InCu5Te4 [P-1]
functional: r2SCAN+rVV10
net moment: 0.00 μB per atom

IrAl2O5 [P21/c]
functional: DFT-r2SCAN
remark: the magnetic order is undecided
net moment: 0.03 μB per atom

InGeO [Fm-3m]
functional: DFT-r2SCAN
net moment: 0.00 μB per atom

ThCoCl6 [P42/mcm]
functional: r2SCAN+U+rVV10
remark: the magnetic order is undecided
net moment: 0.00 μB per atom

IrAsS3 [P63mc]
functional: r2SCAN+rVV10
net moment: 0.00 μB per atom

Zn11Nd [I41/amd]
functional: DFT-r2SCAN
remark: 4f moments left out
net moment: 0.00 μB per atom

V2O3 (vanadium sesquioxide) [Fddd]
functional: DFT-r2SCAN
net moment: 0.00 μB per atom

SiSe (silicon monoselenide) [R3m]
functional: optB86b-vdW
net moment: 0.00 μB per atom

Pd5MgP4 [Pnnm]
functional: r2SCAN+rVV10
net moment: 0.00 μB per atom

Ta3B [P4/mbm]
functional: DFT-r2SCAN
net moment: 0.00 μB per atom

ZnMgS2 [P41212]
functional: r2SCANh
net moment: 0.00 μB per atom

K2BaO4 [I4/mmm]
functional: DFT-r2SCAN
net moment: 0.00 μB per atom